Computed values

compound; symmetry; case; method; remark; result
AgZnVO4; I-4; +0.8% biaxial strain in the (100) plane; r2SCAN meta-GGA; without LO-TO splitting; highest-frequency Γ mode without LO–TO splitting 850 1/cm
CdPd₅; Cmmm; -; r2SCAN meta-GGA; -; mean density of states in a window of roughly ±0.2 eV centred on E_F 1.049 states/eV per atom